First-principles data

* Nb4N3 [I4/mmm], Ti in solid solution, chemical-potential range limited by precipitation of the pure elements or by vacancies forming spontaneously, without other compounds as competing phases: RPBE on r²SCAN geometries (remark: the same calculation in r2SCAN missed its lab check) Nb-rich equilibrium activation enthalpy of diffusion via V_Nb, with its most stable site as the zero of energy 4.61 eV, activation energy for Nb-vacancy-mediated diffusion at equilibrium under N-rich conditions, referenced to the most stable site 3.24 eV